| formula | case | functional | remark | NQCC C_Q for ¹⁷O [MHz] |
|---|---|---|---|---|
| InGaZnO$_{4}$ (amorphous, quench rate = 270 K/ps) | O atom (bonded to 2 Ga and 1 Zn at 1.83 to 2.00 Å), quenched sample no. 1, free of defects | LAK on r2SCAN geometries | such values missed their lab check; a learned potential made the glass; the sign means little, as η is near 1 | -5.29 |
| amorphous In-Ga-Zn-O (In:Ga:Zn = 1:1:4) | O atom (bonded to 1 In and 3 Zn at 1.96 to 2.24 Å), quenched sample no. 3, free of defects | HSE06 on r2SCAN geometries | such values missed their lab check; a learned potential made the glass | -2.33 |
| In-Ga-O in the amorphous phase (In:Ga at. ratio 1:5) | O atom (bonded to 3 Ga; 2.74 Å from the defect) at interstitial H (charge +1; as a hydroxyl; nearest metals Ga at 2.3 Å, Ga at 2.6 Å, Ga at 2.6 Å, Ga at 2.7 Å and Ga at 2.9 Å) | LAK on r2SCAN geometries | such values missed their lab check; a learned potential made the glass | 7.19 |
| amorphous In2O3 | O atom (bonded to 3 In; to 4 In without the defect; 3.66 Å from the defect) at interstitial H (charge +1; as a hydroxyl; nearest metals In at 2.5 Å, In at 2.6 Å, In at 2.7 Å, In at 2.7 Å and In at 2.7 Å) | LAK on r2SCAN geometries | such values missed their lab check; a learned potential made the glass | 4.96 |